First-principles data

| Compound | Theory | Shortest bond from adsorbate N to surface Ru [Å] | N-N bond length within the adsorbate [Å] |
|---|---|---|---|
| N2 adsorbed on the Al/Ru termination of RuAl(110) | rev-vdW-DF2 | 1.97 | 1.12 |